First-principles data

Task: estimate the RPBE ΔSCF on r2SCAN+rVV10 geometries result for a C atom (bonded to 3 H and N; one of 2 alike) of intact adsorbed HNMe2 on O-precovered Ru(0001) (0.25 ML, hcp sites, 2×2) (coverage 0.99 × 10¹⁴ cm⁻²) (remark: not checked against measurements).
Answer: core-level C 1s binding-energy shift (relative to C bonded to 3 H and N in gaseous HNMe2, after adding the adsorbate-free surface's work function) -0.86 eV

Task: estimate the r2SCAN ΔSCF on r2SCAN+rVV10 geometries result for a C atom (in a molecule with no bond to the surface; bonded to H, 2 C and Ru; one of 5 alike) of intact adsorbed RuCpEt(CO)2 on amorphous SiO2 with 4.1 OH per nm² (coverage 0.69 per nm²) (remark: not checked against measurements; one small patch, and a learned potential made the glass; the surface is metastable, as it has a lower form).
Answer: core-level C 1s binding-energy shift (relative to C bonded to H, 2 C and Ru in gaseous RuCpEt(CO)2) -0.47 eV, initial-state part of the C 1s shift (relative to C bonded to H, 2 C and Ru in gaseous RuCpEt(CO)2) 0.18 eV and final-state (screening) part of the C 1s shift (relative to C bonded to H, 2 C and Ru in gaseous RuCpEt(CO)2) -0.65 eV

Task: estimate the PBEsol ΔSCF on r2SCAN+rVV10 geometries result for a C atom (in C2H5Zn; bonded to 3 H and C) of reacted ZnEt2 (split into C2H5Zn (on Ir) and C2H5 (on Ir)) on Ir(111), with a quarter layer of O in fcc hollows (2×2) (coverage 0.98 per nm²) (remark: not checked against measurements; other products may be lower).
Answer: ΔEB(C 1s) relative to C bonded to 3 H and C in ZnEt2(g), after adding the adsorbate-free surface's work function Φ -1.01 eV

Task: estimate the RPBE ΔSCF on r2SCAN+rVV10 geometries result for a C atom (in C11H13Hf; bonded to 3 H and Hf, and to Mo of the surface) of reacted HfCp2Me2 (split into C11H13Hf (on Mo) and CH3 (on Mo)) on clean Mo(110) (coverage 0.89 × 10¹⁴ cm⁻²) (remark: not checked against measurements; other products may be lower).
Answer: core-level C 1s binding-energy shift (relative to C bonded to 3 H and Hf in gaseous HfCp2Me2, after adding the adsorbate-free surface's work function) -0.48 eV

Task: estimate the r2SCAN ΔSCF on r2SCAN+rVV10 geometries result for a C atom (in C4H10N; bonded to 2 H, N and C; one of 2 alike) of reacted SiH3(NEt2) (split into SiH3 (on Si) and C4H10N (on Si)) on bare Si(100) p(2×2) surface with tilted dimers (coverage 0.85 × 10¹⁴ cm⁻²) (remark: not checked against measurements; other products may be lower).
Answer: core-level C 1s binding-energy shift (relative to C bonded to 2 H, N and C in gaseous SiH3(NEt2)) -0.82 eV, initial-state part of the C 1s shift (relative to C bonded to 2 H, N and C in gaseous SiH3(NEt2)) 0.81 eV and final-state (screening) part of the C 1s shift (relative to C bonded to 2 H, N and C in gaseous SiH3(NEt2)) -1.63 eV

Task: estimate the HSE06 ΔSCF on r2SCAN+rVV10 geometries result for a C atom (bonded to H and 2 C; one of 5 alike) of intact adsorbed MgCp2 on bare AlN(10-10) surface (coverage 1.08 × 10¹⁴ cm⁻²) (remark: not checked against measurements; partly dissociated, with a bond stretched by over 18%).
Answer: ΔEB(C 1s) relative to C bound to H, 2 C and Mg in the free Mg(C5H5)2 molecule -0.46 eV

Q: What does HSE06 ΔSCF on r2SCAN+rVV10 geometries give for a C atom (bonded to 2 H, O and C) of intact adsorbed BuOH on hydroxylated m-HfO2(-111) with terminal and bridging OH coverages of 2.3 and 2.3 nm⁻² (coverage 0.76 × 10¹⁴ cm⁻²) (remark: not checked against measurements)?
A: The core-level C 1s binding-energy shift (relative to C bonded to 2 H, O and C in gaseous BuOH) is -0.24 eV.

Task: estimate the HSE06 ΔSCF on r2SCAN geometries result for a C substitutional on O complexed with a C substitutional on Al in sapphire (aluminum(III) oxide) (charge -1, atom: C with 1 C at 1.32 Å and 2 O at 1.43 to 1.46 Å, part of the defect) (remark: such values missed their lab check).
Answer: C 1s XPS chemical shift vs. C on the Al site (q = +1) -5.24 eV

Task: estimate the PBEsol ΔSCF on r2SCAN+rVV10 geometries result for a C atom (bonded to H and 2 N) of intact adsorbed 1,2,4-triazole on clean W(110) (coverage 0.88 × 10¹⁴ cm⁻²) (remark: not checked against measurements).
Answer: core-level C 1s binding-energy shift (relative to C bonded to H and 2 N in gaseous triazole, 1.32 and 1.36 Å from its heavy neighbours, after adding the adsorbate-free surface's work function) -1.39 eV

Task: estimate the r2SCAN ΔSCF on r2SCAN+rVV10 geometries result for a C atom (bonded to O and Co, and to Ni of the surface) of intact adsorbed Co(CO)3(NO) on clean (010) face of orthorhombic NiSi (Pnma, shortest axis b) (coverage 0.89 × 10¹⁴ cm⁻²) (remark: not checked against measurements; the thin slab distorts; the surface is metastable, as it has a lower form; partly dissociated, with a bond stretched by over 18%; a bond of the surface opens).
Answer: binding-energy shift ΔEb of the C 1s photoemission peak after adding the work function of the surface without adsorbates, taking C attached to O and Co in gas-phase Co(CO)3(NO) as zero -3.25 eV, initial-state part of the C 1s shift (relative to C bonded to O and Co in gaseous Co(CO)3(NO), after adding the adsorbate-free surface's work function) -0.08 eV and final-state (screening) part of the C 1s shift (relative to C bonded to O and Co in gaseous Co(CO)3(NO), after adding the adsorbate-free surface's work function) -3.17 eV

Task: estimate the r2SCAN ΔSCF on HSE06 geometries result for a C atom (bonded to 1 C at 1.69 Å and 4 Si at 1.78 to 1.88 Å; 1.7 Å from the defect's centre; 1.7 Å into the 4H-SiC from the interface at the Si face (0001) of 4H-SiC) at a C dangling bond (backed by three Si, a C adatom over a second-layer C) (charge +1; at the interface at the Si face (0001) of 4H-SiC) in a stack of atomistic model 2 of SiO2 on the basal planes of 4H-SiC (remark: atoms' shifts narrowly missed their lab check; one small model of the interface).
Answer: C 1s binding energy shift with respect to the same atom without the defect 2.23 eV

Q: What does PBEsol ΔSCF on r2SCAN+rVV10 geometries give for a C atom (bonded to 3 H and C; one of 2 alike) of intact adsorbed iPrOH on clean Cu(111) (coverage 1.14 × 10¹⁴ cm⁻²) (remark: not checked against measurements; the hole is probably overscreened in this small cell)?
A: The core-level C 1s binding-energy shift (relative to C bonded to 3 H and C in gaseous iPrOH, after adding the adsorbate-free surface's work function) is -0.88 eV.

Q: What does r2SCAN ΔSCF on r2SCAN+rVV10 geometries give for a C atom (bonded to F, and to 2 Ru of the surface) of intact adsorbed CF on bare RuAl(110) (coverage 1.00 per nm²) (remark: not checked against measurements; at best metastable, as a reacted form is lower)?
A: The XPS chemical shift of C 1s vs. C bonded to 4 H in CH4(g) (adsorbate-free surface work function added) is -0.60 eV, the carbon 1s chemical shift (initial-state part, relative to carbon bonded to 4 H in CH4 vapour, after adding the work function of the surface without adsorbates) is 4.40 eV and the screening contribution to the C 1s binding energy shift with respect to C bound to 4 H in gaseous CH4, with the work function of the adsorbate-free surface added is -5.00 eV.

Task: estimate the r2SCAN ΔSCF on r2SCAN+rVV10 geometries result for a C atom (in C6H5CoO; bonded to H, 2 C and Co; one of 5 alike) of the adsorbed product of the step CoCp(CO)2 → Co(C5H5)(CO)* + CO* on clean Rh(111) (coverage 1.01 × 10¹⁴ cm⁻²) (remark: not checked against measurements; the product may have lower forms; a charge-transfer final state, so the main line may lie higher).
Answer: core-level C 1s binding-energy shift (relative to C bonded to H, 2 C and Co in gaseous CoCp(CO)2, after adding the adsorbate-free surface's work function) -1.38 eV and final-state (screening) part of the C 1s shift (relative to C bonded to H, 2 C and Co in gaseous CoCp(CO)2, after adding the adsorbate-free surface's work function) -2.19 eV

Q: What does PBEsol ΔSCF on r2SCAN geometries give for F on C's site next to interstitial F in 4H-SiC (P63mc) (4H polytype, charge 0, on the C site with 4 Si at 1.89 Å, atom: C with 4 Si at 1.86 to 1.90 Å, 3.3 Å from the defect) (remark: such values missed their lab check)?
A: The carbon 1s core-electron binding energy minus its value at the same site in the defect-free lattice is 0.33 eV and the C 1s XPS chemical shift vs. the mean of all carbon sites in the defect-free crystal is 0.31 eV.

Q: What does RPBE ΔSCF on r2SCAN+rVV10 geometries give for a C atom (bonded to H and 2 C; one of 3 alike) of intact adsorbed Pt(MeCp)Me3 on bare TiN(100) (coverage 0.86 per nm²) (remark: not checked against measurements; partly dissociated, with a bond stretched by over 18%)?
A: The core-level C 1s binding-energy shift (relative to C bonded to H, 2 C and Pt in gaseous Pt(MeCp)Me3, 1.43, 1.43 and 2.33 Å from its heavy neighbours, after adding the adsorbate-free surface's work function) is -2.86 eV.

Q: What does HSE06 ΔSCF on r2SCAN+rVV10 geometries give for a C atom (bonded to 3 H and N; C-N 1.47 Å) of intact adsorbed Sn(NMe2)4 on bare amorphous InGaZnO4 (coverage 0.86 per nm²) (remark: not checked against measurements; one small patch, and a learned potential made the glass)?
A: The C 1s core-level shift relative to C bonded to 3 H and N in gas-phase Sn(NMe2)4 is 0.80 eV.

Q: What does HSE06 ΔSCF on r2SCAN+rVV10 geometries give for a C atom (bonded to 3 H and Al; one of 2 alike) of intact adsorbed AlMe2Cl on hydroxyl-covered MgO(111) bearing 13.1 bridge-bonded OH per nm² (coverage 1.09 × 10¹⁴ cm⁻²) (remark: not checked against measurements)?
A: The C 1s XPS chemical shift vs. gas-phase Al(CH3)2Cl (its C bonded to 3 H and Al) is -3.41 eV.